Calculated properties

1. K5Fr2O2Cl3 (I4/mmm): r2SCAN+rVV10 mean electron effective mass 0.43 electron masses
2. AlSr2H7 (C2/c): r²SCAN mean electron effective mass 1.10 electron masses
3. C32H36Al2Cl2CrN2S2 (P-1): r2SCAN+rVV10 mean electron effective mass 42.00 electron masses
4. C11H14Cl3NO6 (P2_1): r2SCAN+rVV10 mean electron effective mass 11.00 electron masses
5. PtK2I2Br4 (I4/mmm): r2SCAN+rVV10 mean electron effective mass 0.41 electron masses
6. BiRaBS4 (C2/m): r2SCAN+rVV10 mean electron effective mass 0.60 electron masses
7. PbNa2RbF8 (P2/m): r²SCAN mean electron effective mass 37.00 electron masses
8. GeAs4S8 (F-43m): r²SCAN mean electron effective mass 0.31 electron masses
9. Ba3As2S8 (P-3m1): r2SCAN+rVV10 mean electron effective mass 0.41 electron masses
10. MnGdRbTe3 (Cmcm): r2SCAN+rVV10 mean electron effective mass 4.00 electron masses
11. BaGe4O9 (P321): r²SCAN mean electron effective mass 0.39 electron masses
12. C16H18OS (P-1): r2SCAN+rVV10 mean electron effective mass 2.40 electron masses
13. LaHBr2 (P6_3/mmc): r2SCAN+rVV10 mean electron effective mass 4.30 electron masses
14. NiFr2Po2 (Immm): r2SCAN+rVV10 mean electron effective mass 0.70 electron masses
15. SnMgO3 (I4/mcm): r²SCAN mean electron effective mass 0.27 electron masses
16. Rb2Cd2PdBr8 (C2/m): r2SCAN+rVV10 mean electron effective mass 2.60 electron masses